HSEsol run on Pb3Y5 (P63/mcm) finished: net magnetic moment μ = 0.00 μB per atom
SCAN run on L12 Pt3Sc finished: net magnetic moment μ = 0.00 μB per atom
OFR2 run on Zr5Ge3 (P63/mcm) finished: net magnetic moment μ = 0.00 μB per atom
r2SCAN run on hexagonal Mn5Si3 (P63/mcm) finished: net magnetic moment μ = 1.75 μB per atom
r²SCANh run on B20 MnSi (P213) finished: net magnetic moment μ = 1.15 μB per atom; vs experiment: saturation moment per atom = 0.2 μB (B20, spontaneous moment per Mn; helimagnetic in zero field)
PBE run on FeCr2O4 (Fd-3m) finished: net magnetic moment μ = 0.14 μB per atom; vs experiment: saturation moment per atom = 0.11 μB (spinel)
RPBE run on Pt3Tm (Pm-3m) (remark: 4f moments left out) finished: net magnetic moment μ = 0.00 μB per atom
MS2 run on Ni3TeO6 (trinickel tellurate) (R3) finished: net magnetic moment μ = 0.20 μB per atom